Computed values

a free-standing (011) film of 3 cation layers cut from antipolar orthorhombic (Pbca) Hf0.5Zr0.5O2, indexed on a 10.0 × 5.2 × 5.1 Å cell, Hf and Zr in alternate planes, bare; HSE06 on r²SCAN+rVV10 geometries (remark: not checked against measurements); energy of the uncleaved crystal above the bulk monoclinic phase (space group P21/c): 55.4 meV per cation
freestanding (100)-oriented tetragonal ZrO2 (P42/nmc) thin film with a thickness of 8 cation layers, Miller indices based on a 3.6 × 3.6 × 5.2 Å unit cell, replacement of 3 O with 2 N, 1 such per 37 Å² cell on each surface; one-shot HSE06 on r²SCAN+rVV10 orbitals and geometries (remark: not checked against measurements); energy of the uncleaved crystal above the bulk monoclinic phase (space group P21/c): 96.6 meV per cation
a free-standing (111) film of 2 cation layers cut from polar orthorhombic (Pca21) HfO2, polar axis c, with 4 × (O replaced by 2 F) on each face per 45 Å² cell, faces named by its polarization as cut; LDA on r²SCAN+rVV10 geometries (remark: not checked against measurements); energy of the uncleaved crystal above the bulk monoclinic phase (space group P21/c): 48.6 meV per cation